Calculated properties

## B3 beryllium selenide, +1.5% shear strain between [110] and [001]
r²SCANh results
computed band gap: 3.56 eV
lab value: unstrained BeSe (F-43m): band gap = 4.2 eV

## Pb₂TiSnO₆ [P4mm]
revPBE results
CBM effective mass: 0.81 m₀

## ordered In₀.₅Al₀.₅Sb [P4̄m2], -2.25% biaxial strain in the (001) plane
TPSS results
atomic volume: 31.9 Å³/atom

## ordered Mg₀.₅Zn₀.₅Cl₂ [C2/m]
DFT-LDA results
remark: doubtful
directionally averaged hole effective mass (harmonic mean): 1.287 m₀

## ZnSc₂SiO₆ [I4/m]
MACE-MPA-0 (machine-learned potential) results
lowest ω_opt(Γ) (< 0 if imaginary): -306.0 cm-1

## Li₂Hf₂O₅ [P4/mmm]
revTPSS results
directionally averaged hole effective mass (harmonic mean): 1.687 m₀

## LaScTa₂O₈ [Cm], +0.75% uniaxial strain along [001]
DFT (PBEsol) results
computed band gap: 3.36 eV

## beta-Fe₂PO₅ [I4₁/amd], -0.8% uniaxial strain along [001]
DFT (r2SCAN) results
mean transverse strain ε_trans: 0.222 %

## fluorite-type Al₂Cu [Fm3̄m]
PBEsol+SOC results
density of states within about 0.2 eV of the Fermi energy: 0.275 states/eV per atom
mean magnitude of the group velocity on the Fermi surface: 11.48 10⁵ m/s

## GaAl7P8 [Pm]
DFT (r2SCAN) results
directionally averaged hole effective mass (harmonic mean): 0.439 m₀

## In₂GaP₃ [Cm], Cm order
DFT-LDA results
ρ: 4.721 g/cm³
avg. NN distance r_NN: 2.412 Å
cell length a: 6.960 Å
b lattice parameter: 12.06 Å
c: 6.971 Å
interaxial angle β in the conventional cell: 109.4 degrees

## ordered Si₁.₅Ge₁.₅N₄ [Pm]
DFT (PBEsol) results
shortest bond length from N to its first coordination sphere: 1.724 Å
d_max from N to its first coordination shell: 1.857 Å

## WMo₂SnSe₈ [P6̄m2]
GFN1-xTB (tight binding) results
remark: doubtful: it relaxed to a cell whose proportions differ from the given one's by over 8%
atomic volume: 19.5 Å³/atom

## Co₄NiSi₁₀ [I4/mmm], -3% biaxial strain in the (110) plane, other dimensions held
PET-OMat-S (machine-learned potential) results
elastic strain energy: 31.69 meV atom⁻¹
average in-plane stress (σ_xx + σ_yy)/2 (tensile > 0): -13.53 GPa

## CdCl2-type nickel chloride, -4.5% biaxial strain in the (0001) plane
PBE+D3(BJ) results
lowest ω_opt(Γ) (< 0 if imaginary): 173.2 cm-1

## NaZn₂Ge₂ [I4/mmm], +1% uniaxial strain along [001]
DFT (PBEsol) results
density of states within about 0.2 eV of the Fermi energy: 0.191 states/eV per atom
elastic strain energy: 0.626 meV atom⁻¹
tension-positive uniaxial stress: 1.187 GPa

## HfVSiGe [Pmm2], +2.4% biaxial strain in the (001) plane
DFT (PBEsol) results
density of states within about 0.2 eV of the Fermi energy: 0.530 states/eV per atom
elastic strain energy: 11.25 meV atom⁻¹
average in-plane stress (σ_xx + σ_yy)/2 (tensile > 0): 5.288 GPa

## Al₆P₅As [P4̄m2], at 2 GPa
PBE0@PBE results
computed band gap: 2.71 eV

## ordered Sn₀.₃₇₅Si₀.₁₂₅Ge₀.₅ [Amm2], +1.6% uniaxial strain along [001]
PET-OMAD-S (machine-learned potential) results
atomic volume: 26.8 Å³/atom

## GeBi₂Te₄, free-standing 2D crystal, -0.8% uniaxial strain in its plane, at right angles to a shortest lattice vector
PET-MAD-S 1.6 (machine-learned potential) results
elastic strain energy: 0.326 meV atom⁻¹
uniaxial stress as force per unit width (positive for tension): -0.548 N/m

## Ga₆P₅As [P3m1]
r²SCAN+rVV10 results
computed band gap: 1.27 eV

## Cr₂Nb₂C₃Si [P3m1], +1% biaxial strain in the (0001) plane
DFT (PBEsol) results
remark: doubtful
density of states within about 0.4 eV of the Fermi energy: 0.684 states/eV per atom
near-E_F spin polarization: 16.54 %
largest atomic spin magnetic moment: 1.418 μB

## Ti₃CoPd₂Ge₃ [Amm2]
DFT (PBE) results
density of states within about 0.2 eV of the Fermi energy: 0.777 states/eV per atom

## WMoN₂Br₂ [P6̄m2]
PBE+D3(BJ) results
formation energy from the elements: 0.23 eV/atom